First-principles data

formula & space group & system & method & remark & E_vac − EF [eV] \\
\hline
YRhAl4Ge2 & #166 & (11-20)-oriented surface, 4.1 Å thick film & optB88-vdW & - & 4.2 \\
TiPdIn & P63/mmc & (10-10) surface, 8.0 Å film & r2SCAN+D3(BJ) & - & 4.8 \\
Fe2Al & #141 & (110)-oriented surface, 7.6 Å thick film & r2SCAN meta-GGA & - & 4.0 \\
ScSe & #187 & (11-20)-oriented surface, 12.6 Å thick film & r2SCAN+rVV10 & - & 3.4 \\
RhPd5 & P4/mmm & (110) surface, 3.9 Å film & r2SCAN+D3(BJ)-ATM & - & 5.1 \\
TaW2SnS8 & - & neutral S vacancy (V_S) (next to 2 Sn and 1 W) in a sheet, cell size N_atoms = 36 & HSE12s & doubtful & 5.6 \\
Y6Rh5Cu & Cmmm & (010) surface, 21.5 Å film & DFT-LDA & - & 3.1 \\
TaRuCo2 & I4/mmm & (100) surface, 7.4 Å film & HSE06 hybrid DFT & - & 4.4 \\
Nb6CP2 & C2/m & (110) surface, 6.3 Å film & HSEsol & - & 3.7 \\
BaRu2O6 & Pbam & (100) surface, 6.0 Å film & r2SCAN meta-GGA & - & 4.2 \\
BaCu2Ga5 & #71 & (010)-oriented surface, 17.7 Å thick film & r2SCAN+SOC & - & 4.0 \\
Zr3ZnO & #63 & (110)-oriented surface, 6.5 Å thick film & HSE06 hybrid DFT & - & 3.4 \\
Pt2Pd8Sn & #12 & (001)-oriented surface, 5.9 Å thick film & optB88-vdW & - & 5.1 \\
NiNb2S4Se2 & #12 & two-dimensional structure, 2L & HSE03 & - & 5.5 \\
Ti2AlC & #160 & (11-20)-oriented surface, 7.6 Å thick film & r2SCAN+D3(BJ)-ATM & - & 3.1 \\
V2CGe MAX phase & - & (11-20)-oriented surface, 4.5 Å thick film & DFT (PBEsol) & - & 4.2 \\